First-principles data

When GaInAsSb (space group Pm) (shear strain of +4.5% between the [100] and [010] directions) is calculated with MS2, the E(ε) − E(0) is 5.203 meV/atom and the shear component of the stress tensor is 1.340 GPa.